{"formula": "BaSiO3", "sg": "P2_12_12_1", "case": "Ba monovacancy, in the growth that favours it most", "xc": "r2SCAN with HSE06 band edges", "remark": "further charges may be stable", "ΔHf (EF = E_VBM + Eg/2) [eV]": 1.11}
{"formula": "orthorhombic BiSbSe3", "sg": "Pnma", "case": "interstitial Se", "xc": "r2SCAN+rVV10 with HSE06 band edges", "remark": "further charges may be stable", "E_ZPL (hole capture, initial charge +1) [eV]": 0.84, "Franck–Condon relaxation energy on hole trapping by the +1 charge state [eV]": 0.49}
{"formula": "SiC", "case": "interstitial La diffusion, 3C, 3+ charge state", "xc": "RPA+ on HSE06's orbitals", "remark": "this method missed its lab check", "three-dimensional diffusion barrier [eV]": 3.22}
{"formula": "MgPdPt2O6", "sg": "Cmmm", "case": "Pd on the Mg site", "xc": "r2SCAN with HSE06 band edges", "transition level ε(0/+) measured from the VBM [eV]": 0.80, "transition level ε(0/+) measured down from the CBM [eV]": 1.37, "transition level ε(-/0) measured from the VBM [eV]": 1.81, "transition level ε(-/0) measured down from the CBM [eV]": 0.35}
{"formula": "Na3Cd2AsO6", "sg": "C2/m", "case": "Li dopant on a Cd site", "xc": "r2SCAN with HSE06 band edges", "remark": "further charges may be stable", "unpaired electron number in the q = 0 state": 1, "unpaired electron number in the q = -1 state": 0.00}
{"formula": "Be4TeO7", "sg": "F-43m", "case": "(110) surface, ending in half a plane of Be2O4 over Be2TeO3, from the bulk band edges", "xc": "r²SCAN", "ionization energy [eV]": 8.56}
{"formula": "Hf2ZrN", "sg": "Cmmm", "case": "(100)-oriented surface, outermost layer Hf2ZrN, subsurface Hf2ZrN", "xc": "r²SCAN", "isotropic part of the surface stress tensor (positive for tension) [N/m]": 3.1}
{"formula": "GaRuF6", "sg": "R-3", "case": "(10-14)-oriented surface, outermost layer F, subsurface F and GaRuF2", "xc": "r²SCAN", "shift of the outer F atoms toward the vacuum, relative to the slab midplane [angstrom]": 0.26}
{"formula": "alpha-Al2O3", "sg": "R-3c", "case": "interstitial Ni", "xc": "HSE", "spectral width of the emission at T = 300 K (h⁺ capture, initial q = +1) [eV]": 0.86}
{"formula": "CdSO4·H2O", "sg": "P2_1/c", "case": "N dopant on an O site, site 4e at 0.28 0.1 0.23", "xc": "r2SCAN with HSE06 band edges", "transition level ε(0/+) measured from the VBM [eV]": 1.89, "transition level ε(0/+) measured down from the CBM [eV]": 3.74, "transition level ε(-/0) measured from the VBM [eV]": 2.12, "transition level ε(-/0) measured down from the CBM [eV]": 3.50}
{"formula": "AgMg2InTe4", "sg": "I-42m", "case": "Sn dopant on an In site", "xc": "HSE", "transition level ε(0/+) measured from the VBM [eV]": 1.29, "transition level ε(0/+) measured down from the CBM [eV]": 0.77, "transition level ε(-/0) measured from the VBM [eV]": 1.67, "transition level ε(-/0) measured down from the CBM [eV]": 0.38}
{"formula": "ScAlO3 perovskite", "case": "F dopant on an O site, site 4c at 0.46 0.25 0.62", "xc": "r2SCAN with HSE06 band edges", "remark": "further charges may be stable", "transition level ε(0/+) measured from the VBM [eV]": 5.61, "transition level ε(0/+) measured down from the CBM [eV]": 0.96}
{"formula": "ZrNiAl-type YPdAl", "case": "(10-10)-oriented surface, outermost layer Y, subsurface Pd", "xc": "r²SCAN", "surface energy per unit area [J m-2]": 1.46}
{"formula": "Ba2GaNbO6", "sg": "Fm-3m", "case": "Si dopant on a Ga site", "xc": "r2SCAN with HSE06 band edges", "remark": "further charges may be stable", "unpaired electron number in the q = +1 state": 0.00, "unpaired electron number in the q = 0 state": 1}
{"formula": "Pb3ZrTi2O9", "sg": "Pmm2", "case": "F dopant on an O site, site 1d at 0.5 0.5 0.11, in the growth that favours it most", "xc": "r2SCAN with HSE06 band edges", "remark": "further charges may be stable", "ΔHf (EF = E_VBM + Eg/2) [eV]": -0.31}
{"formula": "bixbyite In2O3", "sg": "Ia-3", "case": "F on O's site", "xc": "HSE", "transition level ε(0/+) measured from the VBM [eV]": 2.57, "transition level ε(0/+) measured down from the CBM [eV]": 0.03}
{"formula": "h-BN", "case": "interstitial F", "xc": "r2SCAN+rVV10 with HSE06 band edges", "remark": "further charges may be stable", "unpaired electron number in the q = 0 state": 1, "unpaired electron number in the q = -1 state": 0.00}
{"formula": "AgCuInF6", "sg": "C2/c", "case": "(001)-oriented surface, outermost layer half a layer of Ag, subsurface F, from the bulk band edges", "xc": "r²SCAN", "E_vac − E_CBM [eV]": 5.27}
{"formula": "MgSnN2", "sg": "Pna21", "case": "Sb on Sn's site, in equilibrium with the phases into which the crystal would decompose", "xc": "r2SCAN with HSE06 band edges", "formation energy in the +1 charge state with the Fermi level at the valence band maximum [eV]": -1.17, "formation energy in the 0 charge state with the Fermi level at the valence band maximum [eV]": 1.07}
{"formula": "Rb4Fe2S5", "sg": "P-1", "case": "(01-1)-oriented surface, outermost layer Rb, subsurface 2 Rb, from the bulk band edges", "xc": "r2SCAN+rVV10", "ionization energy [eV]": 3.63}
{"formula": "Ca3SbBO3", "sg": "P6_3/mmc", "case": "Si dopant on a B site", "xc": "DD-RSH-CAM", "transition level ε(0/+) measured from the VBM [eV]": 1.48, "transition level ε(0/+) measured down from the CBM [eV]": 1.97, "transition level ε(-/0) measured from the VBM [eV]": 2.16, "transition level ε(-/0) measured down from the CBM [eV]": 1.28}
{"formula": "scheelite SrWO4", "sg": "I4_1/a", "case": "Sr on the W site", "xc": "r2SCAN with HSE06 band edges", "unpaired electron number in the q = 0 state": 0.00, "unpaired electron number in the q = -1 state": 1, "unpaired electron number in the q = -2 state": 0.00, "unpaired electron number in the q = -3 state": 1, "unpaired electron number in the q = -4 state": 0.00}
{"formula": "KScO2", "sg": "R-3m", "case": "F dopant on an O site", "xc": "r2SCAN with HSE06 band edges", "remark": "further charges may be stable", "E_ZPL (hole capture, initial charge 0) [eV]": 4.95, "Franck–Condon relaxation energy on hole trapping by the 0 charge state [eV]": 0.81, "mean phonon energy of the q → q + 1 hole-capture transition with q = 0 [meV]": 63, "lower bound on the electron–phonon coupling strength (Huang–Rhys S) for hole capture at defect charge 0": 12.9, "classical barrier height Eb for nonradiative h⁺ capture at q = 0 [eV]": 5.27, "luminescence band maximum for radiative capture of a hole by the defect with charge 0 [eV]": 4.14}
{"formula": "BaZnGa2Si", "sg": "Imm2", "case": "(001)-oriented surface, outermost layer Ba, subsurface Si", "xc": "r²SCAN", "E_vac − EF [eV]": 1.83}
{"formula": "ZnMo2O7", "sg": "P2_1", "case": "Nb dopant on a Mo site, site 2a at 0.39 0.62 0.34", "xc": "r2SCAN with HSE06 band edges", "remark": "further charges may be stable", "transition level ε(-/+) measured from the VBM [eV]": 1.77, "transition level ε(-/+) measured down from the CBM [eV]": 3.08}
{"formula": "Y6In2N", "sg": "Fm-3m", "case": "(110)-oriented surface, outermost layer 2 Y, subsurface Y2In2N", "xc": "r²SCAN", "E_vac − EF [eV]": 3.18}
{"formula": "C14H18O12S2Zn", "sg": "P-1", "case": "(10-1)-oriented surface, outermost layer O (out of CH2O2S), subsurface H2O (out of H4O), 2 H (out of H4O), CH2OS (out of CH2O2S) and C, from the bulk band edges", "xc": "HSE", "ionization energy [eV]": 7.42}
{"formula": "CdGa2SnAs4", "sg": "I-42m", "case": "(110)-oriented surface, outermost layer half a layer of Ga2As2, subsurface CdSnAs2", "xc": "r2SCAN+rVV10", "surface energy per unit area [J m-2]": 1.10}
{"formula": "Ti3Ni4Zn", "sg": "R-3m", "case": "(01-12)-oriented surface, outermost layer half a layer of Ni, subsurface Ni and 2 Ti", "xc": "r²SCAN", "E_vac − EF [eV]": 4.03}
{"formula": "α-quartz SiO2", "case": "N dopant on an O site next to a S dopant on an O site", "xc": "r²SCAN", "remark": "the host may rearrange around N_O–S_O(+2)", "transition level ε(+/2+) measured from the VBM [eV]": 0.41}
{"formula": "cubic Sc2O3", "sg": "Ia-3", "case": "Mg dopant on a Sc site next to interstitial H", "xc": "HSE", "metastable transition level ε(2-/-) measured from the VBM [eV]": 2.41, "metastable transition level ε(2-/-) measured down from the CBM [eV]": 3.29}
{"formula": "SnP2N4", "sg": "Cmm2", "case": "(110) surface, ending in half a plane of Sn2N4 over 2 N, from the bulk band edges", "xc": "HSE", "E_vac − E_CBM [eV]": 2.99}